Computed values

At the PBEsol on HSE06 geometries level, Cl on O's site next to Ga on Al's site in alpha-Al2O3 (R-3c) (charge +2, spin 1/2, about C1 symmetry, nucleus: Cl with 3 Al at 2.14 to 2.27 Å and 1 Ga at 2.33 Å, part of the defect, 2.76 Å from the atom with the most spin) (remark: the isotropic part lacks core polarization; in a test radical the isotropic part was over 25% off the all-electron value) shows a ³⁵Cl isotropic HFCC of -0.25 MHz and a ³⁵Cl dipolar hyperfine constant T (A∥ = a_iso + 2T) of 2.31 MHz.
According to HSE06, the Ta–Ga complex (Ta_Zr–Ga_Zr) in monoclinic O₂Zr (P2₁/c, monoclinic) (charge +1, spin 1/2, about C1 symmetry, nucleus: Zr with 7 O at 2.04 to 2.27 Å, 2.27 Å from the atom with the most spin) (remark: a lower, rearranged state exists; the isotropic part lacks core polarization) has an axial hyperfine parameter b of ⁹¹Zr (defined by A∥ = a + 2b) of 0.62 MHz.
At the r2SCAN level, an O atom (bonded to 1 Ga and 2 Zn; 3.33 Å from the defect) at an O vacancy (charge +2; the missing O was bonded to 2 Ga and 1 Zn; nearest metals Zn at 2.8 Å, Ga at 2.9 Å, Ga at 3.0 Å, Zn at 3.0 Å and Ga at 3.3 Å) in amorphous Ga-Zn-O with Ga:Zn = 1:2 (remark: not checked against measurements; a learned potential made the glass; includes a lasting rearrangement of the glass; without the cell's charged background, about 0.2 eV higher per unit of positive charge; with the core hole its sign may differ) shows an initial-state chemical shift of the O 1s binding energy from its mean in the defect-free film of 0.23 eV and a defect-induced initial-state shift in the O 1s binding energy of the same atom of 0.20 eV.
At the transition-state theory on ωB97M(2)//PBE0-D3(BJ) level, the gas-phase reaction Mo(iPr-amd)3 + NH3 → Mo(NH2)(iPr-amd)2 + HiPr-amd (iPr-amd: N,N'-diisopropylacetamidinato) (remark: not checked against measurements; the saddle lies below the separated products; a ground state's spin is unsure; the barrier from the reactants' complex may be much higher) shows a log10 of the rate per molecule in s⁻¹ at a co-reactant partial pressure of 100 Pa and 200 °C of -2.6, a log10 of the rate per molecule in s⁻¹ at a co-reactant partial pressure of 100 Pa and 300 °C of -0.6 and a log10 of the rate per molecule in s⁻¹ at a co-reactant partial pressure of 100 Pa and 400 °C of -0.2.
According to LAK ΔSCF on r2SCAN geometries, an added O atom (bonded to 2 Hf at 2.10 to 2.29 Å and 3 Mo at 2.19 to 2.27 Å; 1.5 Å outside the electrode's outer plane) at interstitial O (1.5 Å outside the electrode's outer plane) in a stack of m-HfO₂(010) clad between Mo(110) electrode layers (remark: atoms' shifts narrowly missed their lab check; one small model of the interface; the oxide's binding energies are probably too high) has a Fermi-level-referenced O 1s binding energy (calibrated with one measured line) of 531.21 eV.
According to LAK on r2SCAN geometries, an In atom (bonded to 6 O; 2.57 Å from the defect) at interstitial H (charge -1; as a hydroxyl; nearest metals Zn at 2.3 Å, Zn at 2.4 Å, In at 2.6 Å, Ga at 2.6 Å and Ga at 2.7 Å) in amorphous In-Ga-Zn-O (In:Ga:Zn = 2:3:1) (remark: such values missed their lab check, which had only other elements; a learned potential made the glass; metals trap two of the electrons, and in HSE06 such forms are almost never as stable as charge +1; includes a lasting rearrangement of the glass) has a ¹¹⁵In quadrupolar coupling constant C_Q of -116 MHz.
According to binary-encounter-Bethe (BEB) theory on G0W0 levels//ωB97X-D3(BJ), gaseous SbO(OH)2 (name: dihydroxooxoantimony) (remark: not checked against measurements) has an electron collisional ionisation rate coefficient in a Maxwellian plasma with kT_e = 2 eV of 1.4e-16 m³/s, an electron collisional ionisation rate coefficient in a Maxwellian plasma with kT_e = 3 eV of 1.4e-15 m³/s, an electron collisional ionisation rate coefficient in a Maxwellian plasma with kT_e = 5 eV of 1e-14 m³/s and an electron collisional ionisation rate coefficient in a Maxwellian plasma with kT_e = 10 eV of 5.8e-14 m³/s.
According to HSE06, interstitial Li atom in the vicinity of the a-HfO₂/a-In₃GaZn₂O₈ interface (0.3 Å into the amorphous In3GaZn2O8 from interface 2, bonded to 4 O + 1 Zn at charge +1, Fermi level at the VBM of amorphous In3GaZn2O8, against bcc Li) (remark: one site in one model; a hybrid's energy for a metal is a doubtful reference; not checked against measurements) has an E_f (q = +1) of -4.26 eV.
At the r2SCAN+rVV10 level, a loss peak (mostly the O-H stretch of weakly hydrogen-bonded OH bonded to Si; the higher in wavenumber of 2 such) in the infrared difference spectrum (after less before, reacting groups only, field normal to the surface, 20 cm-1 line width) of the step O-H* + Si(nPr)(OMe)3 → O-Si(nPr)(OMe)2* + MeOH on α-cristobalite SiO2(101) with 4.9 single silanols per nm² (1.6 nm² cell) (remark: such values missed their lab check in r2SCAN+rVV10; the product may have lower forms) shows a harmonic frequency ω of 3773 cm⁻¹.
At the HSE06-D3(BJ)//r2SCAN+rVV10 with a CCSD(T) cluster correction level, the etch step (*Ge)SiH2Cl + H2O(g) → *GeH + SiH2Cl(OH)(g) (H2O breaking the last Si-Ge back bond) on Ge(111) surface with each topmost Ge atom bonded to one H atom (1.25 nm² cell) (remark: r2SCAN+rVV10 missed its lab check on barriers) shows a forward barrier from the adsorbed state of 1.33 eV, a ΔE‡ measured from the separated reactants of 1.18 eV, an E(TS) − E(adsorbed products) of 1.93 eV and an overall reaction barrier, taken as the greatest climb from any state to a later one on the energy profile including desorption of 1.33 eV.
At the RPBE//r2SCAN+rVV10 level, the reaction Ga(NH3)* + 3 F* → GaF3(NH3)(g) at the added Ga atom (originally bonded to 6 F) on GaF3(01-12) with one added GaF3 unit (2.01 nm² cell) (remark: not checked against measurements) shows a desorption energy (E_des) of the etch product of 1.23 eV.
According to TASK, N-vacancy defect near the interface between Si₃N₄ and Si(111) (4.5 Å into the amorphous Si3N4 from interface 1, at a site bonded to 3 Si) (remark: one site in one model; a metastable level in HSE06; the same calculation in HSE06 missed its lab check) has an E(+1/0) − EV, with EV of Si of 0.35 eV.